Calculated properties

Q: What does r2SCAN+rVV10//rev-vdW-DF2 give for the reaction Al(N(CH3)2)3* → Al(N(CH3)2)2* + N(CH3)2* on Al-terminated Al3Ti(110) (remark: this method puts whole depositions too far uphill)?
A: The ΔrE for separately adsorbed species is -0.44 eV.

Q: What does RPBE//rev-vdW-DF2 give for cleavage of nitrogen from surface-bound CCN, with C2 and N both staying adsorbed, on Mo3Si(110) terminated by silicon (remark: not checked against measurements)?
A: The ΔrE for separately adsorbed species is 0.16 eV.

Q: What does RPBE//rev-vdW-DF2 give for the reaction TiI4* + SiH3* → TiI3* + SiH3I* on Si-terminated TiSi(210) (axes b < c < a) (remark: this method puts whole depositions too far uphill)?
A: The ΔrE for separately adsorbed species is -0.28 eV.

Q: What does optB88-vdW//rev-vdW-DF2 give for the surface reaction CH3CH_ads → CH2CH_ads + H_ads on single-crystal Pt(111) (remark: not checked against measurements)?
A: The ΔrE for separately adsorbed species is -0.12 eV.

Q: What does r2SCAN+rVV10//rev-vdW-DF2 give for the surface reaction CHCHO_ads → C2H2_ads + O_ads on single-crystal Co(0001) (remark: not checked against measurements)?
A: The ΔrE for separately adsorbed species is -0.91 eV.

Task: estimate the optB88-vdW//rev-vdW-DF2 result for the reaction Pt(CH3)3(Cp)* → Pt(cyclo[CCHCHCHCH])(CH3)3* + H* on Si-terminated PtSi(011) (axes b < a < c) (remark: this method puts whole depositions too far uphill).
Answer: ΔrE for separately adsorbed species -1.61 eV

Task: estimate the rev-vdW-DF2 result for CHCC(C)CHCHC(a) → CHCCCHCHC(a) + C(a) on the iridium (211) surface (remark: not checked against measurements).
Answer: ΔrE for separately adsorbed species -0.19 eV

Q: What does r2SCAN+rVV10//rev-vdW-DF2 give for the reaction N2H4* → 2 NH2* on Ru(0001) precovered with 0.6 cymene per nm² (1.59 nm² cell, cymene: p-cymene) (remark: not checked against measurements)?
A: The ΔrE for separately adsorbed species is -1.89 eV.

Q: What does optB88-vdW//rev-vdW-DF2 give for scission of surface-bound CH3C(N)NCO into surface-bound CH3CN and NCO on Cu(111) (remark: not checked against measurements)?
A: The ΔrE for separately adsorbed species is -0.15 eV.

Task: estimate the RPBE//rev-vdW-DF2 result for the breakup of surface-bound CH3NC into an adsorbed CH2NC fragment and one hydrogen adatom on the scandium/silicon-terminated (010) face of ScSi (c the shortest axis, b the longest) (remark: not checked against measurements).
Answer: ΔrE for separately adsorbed species 0.45 eV

Q: What does RPBE//rev-vdW-DF2 give for the reaction Ni(CH3N(CH3)CHCH(CH3)O)(dmap)* → Ni(dmap)* + CH3N(CH3)CHCH(CH3)O* on Si-terminated NiSi2(111) (dmap: 1-dimethylamino-2-propoxide) (remark: this method puts whole depositions too far uphill)?
A: The ΔrE for separately adsorbed species is -1.69 eV.

Task: estimate the HSE06-D3(BJ)//r2SCAN+rVV10 result for the reaction Ru(tmm)(CO)3 → Ru(tmm)(CO)2* + CO (Ru(tmm)(CO)3 = tricarbonyl(trimethylenemethane)ruthenium) at a full inhibitor layer of 3-hexyne (bound by hexyne + H* → C6H11*; 2.7 per nm²) on amorphous TiO2 with 4.1 OH per nm² (1.46 nm² cell) (remark: not checked against measurements; one patch of a glass that a learned potential made).
Answer: reaction energy to the adsorbed products, relative to the separated reactants 1.71 eV and reaction energy to the fully separated products, referenced to the separated reactants 1.97 eV